{"formula": "CSn2Y4", "sg": "I4/mmm", "xc": "SevenNet-l3i5 (machine-learned potential)", "min. optical phonon freq. at Γ (imag. as negative) [cm^-1]": 66.69}
{"formula": "LiS2Y", "sg": "I41/amd", "xc": "LDA", "calculated energy gap [eV]": 1.7}
{"formula": "HfSe2Te2Zr", "sg": "P3m1", "xc": "HISS", "DOS within ~0.4 eV of EF [states/eV per atom]": 0.113}
{"formula": "high-pressure clinoenstatite (MgO3Si)", "sg": "C2/c", "case": "B_Si center, 1 out of 8", "xc": "r2SCAN+SOC", "net spin magnetic moment per cell [Bohr magnetons]": 1, "highest spin magnetic moment among all atomic sites [Bohr magnetons]": 0.673, "magnitude of the largest atomic orbital magnetic moment [Bohr magnetons]": 0.003}
{"formula": "Co3Cu3S8", "sg": "R-3m", "case": "neutral Vac_S center (next to 2 Co and 2 Cu), pure-element reservoirs, 28-atom supercell", "xc": "SOGGA", "remark": "doubtful: it includes the strain energy of another functional's geometry", "E_form [eV]": 1.5}
{"formula": "AuC2CuV4", "sg": "P-6m2", "case": "neutral Va_V center (site 2 of 2), 32 atoms/cell", "xc": "r2SCAN", "DOS within ~0.4 eV of EF [states/eV per atom]": 0.704}
{"formula": "Pt5RhY2", "sg": "Pbam", "case": "neutral Pt_Rh center, pure-element reservoirs, 32-atom supercell", "xc": "PET-MAD-S 1.6 (machine-learned potential)", "E_form [eV]": -0.6}
{"formula": "CoGaZr4", "sg": "I422", "xc": "r2SCAN", "DOS within ~0.4 eV of EF [states/eV per atom]": 1.145, "Voigt–Reuss–Hill shear modulus [GPa]": 30.63, "E_Hill [GPa]": 84.64, "Poisson's ratio from the Hill-averaged bulk and shear moduli": 0.382, "longitudinal wave velocity of the polycrystalline aggregate [km/s]": 4.739, "polycrystalline transverse sound velocity [km/s]": 2.074}